Simulation summary

With PET-OMat-S (machine-learned potential), we obtain for V6InSb [Pm-3] a formation energy per atom of 0.0 eV per atom.